Simulation summary

1. LiHS (lithium hydrogen sulfide) [P4/nmm, no. 129]: DFT-LDA inverse absorption coefficient α⁻¹ at 30.4 nm from time-dependent density functional theory 531.3 nm, inverse absorption coefficient α⁻¹ at 58.4 nm from time-dependent density functional theory 29.1 nm, reflectivity at 30.4 nm (TDDFT) 0.09 %, reflectivity at 58.4 nm (TDDFT) 3.1 %, α⁻¹(30.4 nm)/α⁻¹(58.4 nm) 18.3
2. BeP8 [P-31m]: DFT-LDA inverse absorption coefficient α⁻¹ at 30.4 nm from time-dependent density functional theory 242.4 nm, inverse absorption coefficient α⁻¹ at 58.4 nm from time-dependent density functional theory 20.2 nm, reflectivity at 30.4 nm (TDDFT) 0.45 %, reflectivity at 58.4 nm (TDDFT) 23.3 %, α⁻¹(30.4 nm)/α⁻¹(58.4 nm) 12.0
3. Li2PbSiS4 [I-42m]: r²SCAN inverse absorption coefficient α⁻¹ at 30.4 nm from time-dependent density functional theory 62.0 nm, inverse absorption coefficient α⁻¹ at 58.4 nm from time-dependent density functional theory 16.1 nm, reflectivity at 30.4 nm (TDDFT) 0.15 %, reflectivity at 58.4 nm (TDDFT) 7.4 %, α⁻¹(30.4 nm)/α⁻¹(58.4 nm) 3.8
4. LiPt$_{2}$ [Fd$\bar{3}$m, no. 227]: DFT-LDA inverse absorption coefficient α⁻¹ at 30.4 nm from time-dependent density functional theory 12.2 nm, inverse absorption coefficient α⁻¹ at 58.4 nm from time-dependent density functional theory 8.1 nm, reflectivity at 30.4 nm (TDDFT) 1.72 %, reflectivity at 58.4 nm (TDDFT) 9.0 %
5. Re$_{2}$AlSi [P4/mmm, no. 123]: r²SCAN inverse absorption coefficient α⁻¹ at 30.4 nm from time-dependent density functional theory 57.3 nm, inverse absorption coefficient α⁻¹ at 58.4 nm from time-dependent density functional theory 8.2 nm, reflectivity at 30.4 nm (TDDFT) 0.29 %, reflectivity at 58.4 nm (TDDFT) 40.8 %
6. NbMoB2 [Amm2]: DFT-LDA inverse absorption coefficient α⁻¹ at 30.4 nm from time-dependent density functional theory 7.8 nm, inverse absorption coefficient α⁻¹ at 58.4 nm from time-dependent density functional theory 6.7 nm, reflectivity at 30.4 nm (TDDFT) 2.91 %, reflectivity at 58.4 nm (TDDFT) 36.0 %
7. CrPS4 [C2/m]: DFT-LDA inverse absorption coefficient α⁻¹ at 30.4 nm from time-dependent density functional theory 170.8 nm, inverse absorption coefficient α⁻¹ at 58.4 nm from time-dependent density functional theory 12.7 nm, reflectivity at 30.4 nm (TDDFT) 0.24 %, reflectivity at 58.4 nm (TDDFT) 16.5 %, α⁻¹(30.4 nm)/α⁻¹(58.4 nm) 13.4
8. RhIrSi2 [P21/m]: DFT-LDA inverse absorption coefficient α⁻¹ at 30.4 nm from time-dependent density functional theory 17.5 nm, inverse absorption coefficient α⁻¹ at 58.4 nm from time-dependent density functional theory 8.5 nm, reflectivity at 30.4 nm (TDDFT) 1.08 %, reflectivity at 58.4 nm (TDDFT) 24.7 %
9. MoTc$_{3}$Al$_{2}$B$_{4}$ [Amm2, no. 38]: DFT-LDA inverse absorption coefficient α⁻¹ at 30.4 nm from time-dependent density functional theory 15.9 nm, inverse absorption coefficient α⁻¹ at 58.4 nm from time-dependent density functional theory 6.8 nm, reflectivity at 30.4 nm (TDDFT) 0.66 %, reflectivity at 58.4 nm (TDDFT) 36.1 %
10. RbAlS$_{2}$ [I4/mcm, no. 140]: DFT-LDA inverse absorption coefficient α⁻¹ at 30.4 nm from time-dependent density functional theory 80.2 nm, inverse absorption coefficient α⁻¹ at 58.4 nm from time-dependent density functional theory 14.5 nm, reflectivity at 30.4 nm (TDDFT) 0.39 %, reflectivity at 58.4 nm (TDDFT) 6.2 %, α⁻¹(30.4 nm)/α⁻¹(58.4 nm) 5.5
11. Mo$_{2}$CH [P6$_{3}$/mmc, no. 194]: DFT-LDA inverse absorption coefficient α⁻¹ at 30.4 nm from time-dependent density functional theory 7.5 nm, inverse absorption coefficient α⁻¹ at 58.4 nm from time-dependent density functional theory 5.6 nm, reflectivity at 30.4 nm (TDDFT) 2.55 %, reflectivity at 58.4 nm (TDDFT) 38.6 %
12. HfIr$_{3}$B [Pm$\bar{3}$m, no. 221]: r²SCAN inverse absorption coefficient α⁻¹ at 30.4 nm from time-dependent density functional theory 8.3 nm, inverse absorption coefficient α⁻¹ at 58.4 nm from time-dependent density functional theory 5.0 nm, reflectivity at 30.4 nm (TDDFT) 3.57 %, reflectivity at 58.4 nm (TDDFT) 30.0 %
13. KSi2P3 [P-4m2]: DFT-LDA inverse absorption coefficient α⁻¹ at 30.4 nm from time-dependent density functional theory 97.2 nm, inverse absorption coefficient α⁻¹ at 58.4 nm from time-dependent density functional theory 27.0 nm, reflectivity at 30.4 nm (TDDFT) 0.34 %, reflectivity at 58.4 nm (TDDFT) 5.0 %, α⁻¹(30.4 nm)/α⁻¹(58.4 nm) 3.6
14. LiAl$_{7}$ [Fm$\bar{3}$m, no. 225]: r²SCAN inverse absorption coefficient α⁻¹ at 30.4 nm from time-dependent density functional theory 578.9 nm, inverse absorption coefficient α⁻¹ at 58.4 nm from time-dependent density functional theory 308.6 nm, reflectivity at 30.4 nm (TDDFT) 0.12 %, reflectivity at 58.4 nm (TDDFT) 2.9 %
15. tetragonal titanium dihydride: r²SCAN inverse absorption coefficient α⁻¹ at 30.4 nm from time-dependent density functional theory 9.9 nm, inverse absorption coefficient α⁻¹ at 58.4 nm from time-dependent density functional theory 14.4 nm, reflectivity at 30.4 nm (TDDFT) 1.47 %, reflectivity at 58.4 nm (TDDFT) 19.3 %
16. BPS$_{4}$ (boron thiophosphate) [I222, no. 23]: DFT-LDA inverse absorption coefficient α⁻¹ at 30.4 nm from time-dependent density functional theory 235.6 nm, inverse absorption coefficient α⁻¹ at 58.4 nm from time-dependent density functional theory 15.1 nm, reflectivity at 30.4 nm (TDDFT) 0.27 %, reflectivity at 58.4 nm (TDDFT) 11.6 %, α⁻¹(30.4 nm)/α⁻¹(58.4 nm) 15.6
17. RbAlO2 [Fd-3m]: DFT-LDA inverse absorption coefficient α⁻¹ at 30.4 nm from time-dependent density functional theory 26.3 nm, inverse absorption coefficient α⁻¹ at 58.4 nm from time-dependent density functional theory 6.3 nm, reflectivity at 30.4 nm (TDDFT) 0.91 %, reflectivity at 58.4 nm (TDDFT) 15.2 %
18. LuB$_{2}$C [R$\bar{3}$m, no. 166]: DFT-LDA inverse absorption coefficient α⁻¹ at 30.4 nm from time-dependent density functional theory 9.4 nm, inverse absorption coefficient α⁻¹ at 58.4 nm from time-dependent density functional theory 11.0 nm, reflectivity at 30.4 nm (TDDFT) 3.56 %, reflectivity at 58.4 nm (TDDFT) 13.0 %
19. Cs$_{2}$SiCl$_{6}$ [Fm$\bar{3}$m, no. 225]: DFT-LDA inverse absorption coefficient α⁻¹ at 30.4 nm from time-dependent density functional theory 182.1 nm, inverse absorption coefficient α⁻¹ at 58.4 nm from time-dependent density functional theory 10.2 nm, reflectivity at 30.4 nm (TDDFT) 0.41 %, reflectivity at 58.4 nm (TDDFT) 13.1 %, α⁻¹(30.4 nm)/α⁻¹(58.4 nm) 17.9
20. MoB (molybdenum monoboride) [I4$_{1}$/amd, no. 141]: DFT-LDA inverse absorption coefficient α⁻¹ at 30.4 nm from time-dependent density functional theory 8.9 nm, inverse absorption coefficient α⁻¹ at 58.4 nm from time-dependent density functional theory 6.1 nm, reflectivity at 30.4 nm (TDDFT) 2.16 %, reflectivity at 58.4 nm (TDDFT) 35.4 %
21. Ta2TcRu [Fm-3m]: DFT-LDA inverse absorption coefficient α⁻¹ at 30.4 nm from time-dependent density functional theory 6.7 nm, inverse absorption coefficient α⁻¹ at 58.4 nm from time-dependent density functional theory 6.3 nm, reflectivity at 30.4 nm (TDDFT) 3.05 %, reflectivity at 58.4 nm (TDDFT) 31.5 %
22. Rh$_{4}$Ir$_{3}$P$_{4}$ [P$\bar{6}$m2, no. 187]: DFT-LDA inverse absorption coefficient α⁻¹ at 30.4 nm from time-dependent density functional theory 14.8 nm, inverse absorption coefficient α⁻¹ at 58.4 nm from time-dependent density functional theory 5.9 nm, reflectivity at 30.4 nm (TDDFT) 1.79 %, reflectivity at 58.4 nm (TDDFT) 27.0 %
23. AlLiSe2 [I-42d, tetragonal]: r²SCAN inverse absorption coefficient α⁻¹ at 30.4 nm from time-dependent density functional theory 354.6 nm, inverse absorption coefficient α⁻¹ at 58.4 nm from time-dependent density functional theory 32.4 nm, reflectivity at 30.4 nm (TDDFT) 0.13 %, reflectivity at 58.4 nm (TDDFT) 3.8 %, α⁻¹(30.4 nm)/α⁻¹(58.4 nm) 10.9
24. MnP-type IrSi [Pnma]: DFT-LDA inverse absorption coefficient α⁻¹ at 30.4 nm from time-dependent density functional theory 18.3 nm, inverse absorption coefficient α⁻¹ at 58.4 nm from time-dependent density functional theory 7.8 nm, reflectivity at 30.4 nm (TDDFT) 1.22 %, reflectivity at 58.4 nm (TDDFT) 26.1 %
25. MgBeCl$_{4}$ [I$\bar{4}$, no. 82]: DFT-LDA inverse absorption coefficient α⁻¹ at 30.4 nm from time-dependent density functional theory 387.0 nm, inverse absorption coefficient α⁻¹ at 58.4 nm from time-dependent density functional theory 12.7 nm, reflectivity at 30.4 nm (TDDFT) 0.25 %, reflectivity at 58.4 nm (TDDFT) 7.6 %, α⁻¹(30.4 nm)/α⁻¹(58.4 nm) 30.5
26. Be$_{2}$B$_{2}$C [R$\bar{3}$m, no. 166]: DFT-LDA inverse absorption coefficient α⁻¹ at 30.4 nm from time-dependent density functional theory 65.5 nm, inverse absorption coefficient α⁻¹ at 58.4 nm from time-dependent density functional theory 7.3 nm, reflectivity at 30.4 nm (TDDFT) 1.1 %, reflectivity at 58.4 nm (TDDFT) 35.4 %
27. CaCl2 [P42/mnm]: DFT-LDA inverse absorption coefficient α⁻¹ at 30.4 nm from time-dependent density functional theory 37.1 nm, inverse absorption coefficient α⁻¹ at 58.4 nm from time-dependent density functional theory 14.4 nm, reflectivity at 30.4 nm (TDDFT) 0.76 %, reflectivity at 58.4 nm (TDDFT) 4.0 %, α⁻¹(30.4 nm)/α⁻¹(58.4 nm) 2.6
28. AlHS$_{2}$ [Cc, no. 9]: DFT-LDA inverse absorption coefficient α⁻¹ at 30.4 nm from time-dependent density functional theory 375.3 nm, inverse absorption coefficient α⁻¹ at 58.4 nm from time-dependent density functional theory 22.8 nm, reflectivity at 30.4 nm (TDDFT) 0.18 %, reflectivity at 58.4 nm (TDDFT) 6.8 %, α⁻¹(30.4 nm)/α⁻¹(58.4 nm) 16.4
29. LiPCl$_{6}$ [R$\bar{3}$, no. 148]: DFT-LDA inverse absorption coefficient α⁻¹ at 30.4 nm from time-dependent density functional theory 341.6 nm, inverse absorption coefficient α⁻¹ at 58.4 nm from time-dependent density functional theory 10.4 nm, reflectivity at 30.4 nm (TDDFT) 0.39 %, reflectivity at 58.4 nm (TDDFT) 10.9 %, α⁻¹(30.4 nm)/α⁻¹(58.4 nm) 33.0
30. Cs2LiInCl6 [Fm-3m]: DFT-LDA inverse absorption coefficient α⁻¹ at 30.4 nm from time-dependent density functional theory 84.3 nm, inverse absorption coefficient α⁻¹ at 58.4 nm from time-dependent density functional theory 10.6 nm, reflectivity at 30.4 nm (TDDFT) 0.33 %, reflectivity at 58.4 nm (TDDFT) 12.3 %, α⁻¹(30.4 nm)/α⁻¹(58.4 nm) 8.0
31. ScMo$_{3}$B$_{4}$ [Amm2, no. 38]: DFT-LDA inverse absorption coefficient α⁻¹ at 30.4 nm from time-dependent density functional theory 8.4 nm, inverse absorption coefficient α⁻¹ at 58.4 nm from time-dependent density functional theory 7.7 nm, reflectivity at 30.4 nm (TDDFT) 2.56 %, reflectivity at 58.4 nm (TDDFT) 28.9 %
32. Li2BeSiS4 [I-4]: r²SCAN inverse absorption coefficient α⁻¹ at 30.4 nm from time-dependent density functional theory 363.9 nm, inverse absorption coefficient α⁻¹ at 58.4 nm from time-dependent density functional theory 20.1 nm, reflectivity at 30.4 nm (TDDFT) 0.21 %, reflectivity at 58.4 nm (TDDFT) 9.8 %, α⁻¹(30.4 nm)/α⁻¹(58.4 nm) 18.1